DFT results

HCOOH on Ru(10-15) in the presence of preadsorbed Cp (1.8 × 10¹⁴ cm⁻²), supercell area of 1.69 nm²; RPBE//rev-vdW-DF2 (remark: the same calculation in rev-vdW-DF2 missed its lab check on clean surfaces); surface binding energy of the adsorbate, Eb (negative if bound) -0.45 eV
Hhfac adsorbed on Ir(100), Hhfac: hexafluoroacetylacetone (enol); RPBE//rev-vdW-DF2 (remark: the same calculation in rev-vdW-DF2 missed its lab check); surface binding energy of the adsorbate, Eb (negative if bound) -0.41 eV; formation energy ΔEf with respect to gaseous H2O, CH4, HF and H2 10.92 eV
atom of chlorine bound to the silicon-terminated (111) face of CoSi2 already covered with 3.6 N(CH3)2 units per square nanometer, supercell area of 1.12 nm²; optB88-vdW//rev-vdW-DF2 (remark: the same calculation in rev-vdW-DF2 missed its lab check on clean surfaces); surface binding energy of the adsorbate, Eb (negative if bound) -3.31 eV; ΔE_ads relative to the clean surface (positive = weaker adsorption) -0.16 eV
CH2F2 adsorbed on the Rh (100) facet; RPBE//rev-vdW-DF2 (remark: the same calculation in rev-vdW-DF2 missed its lab check); surface binding energy of the adsorbate, Eb (negative if bound) 0.12 eV; formation energy E_f with respect to gaseous HF, CH4 and H2 2.03 eV
Mo((CH3)3CN)2Cl2 adsorbed on Mo(110) precovered with 11.4 Si per nm², supercell area of 1.75 nm²; r2SCAN+rVV10//rev-vdW-DF2 (remark: the same calculation in rev-vdW-DF2 missed its lab check on clean surfaces; the surface itself rearranges; an adsorbed state may be short-lived); surface binding energy of the adsorbate, Eb (negative if bound) -3.04 eV
pyridine adsorbed on Si(111), with one F on each top Si atom, molecular adsorption, coverage 0.87 nm⁻²; r2SCAN+rVV10 (remark: not checked against measurements; an idealized termination); adsorption energy, negative when adsorption is favourable -0.43 eV
SF6 on hydroxylated monoclinic HfO2(001) with 7.6 bridging OH per nm², molecular adsorption, coverage 0.95 nm⁻²; HSE06-D3//r2SCAN+rVV10 (remark: not checked against measurements); adsorption energy, negative when adsorption is favourable -0.32 eV
PH3 adsorbed at the bare (110) facet of GaSb, molecular adsorption, coverage 0.63 nm⁻²; RPBE-D3//r2SCAN+rVV10 (remark: the same calculation in r2SCAN+rVV10 missed its lab check); adsorption energy, negative when adsorption is favourable -0.59 eV